With LAK on r2SCAN geometries, we obtain for an O atom (bonded to 1 In, 1 Ga and 1 Zn; 3.08 Å from the defect) at interstitial H (charge +1; as a hydroxyl; nearest metals Ga at 2.4 Å, In at 2.7 Å, Ga at 2.8 Å, Zn at 2.9 Å and Ga at 2.9 Å) in underdense amorphous InGaZnO4 of density 5.53 g/cm³ (remark: such values missed their lab check; a learned potential made the glass) a C_Q (e²qQ/h) of ¹⁷O of 4.71 MHz.